First-principles data

Formula & Functional & Remark & Minimum Ti–Sn distance for defect charge -1 [angstrom] & Ti height above the top atomic layer in charge state -1 [angstrom] & Bader (QTAIM) charge of the Ti atom, q = -1 [e] & Total magnetic moment (spin only) in charge state -2 [μB] & Minimum Ti–Sn distance for defect charge -2 [angstrom] & Ti height above the top atomic layer in charge state -2 [angstrom] \\
\hline
Ti_ad on free-standing ML SnO & DFT-HSE06 & the same atoms are lower as another defect; such sites, shapes and spins missed their lab check & 2.87 & 1.85 & 0.54 & 4 & 2.95 & 2.01 \\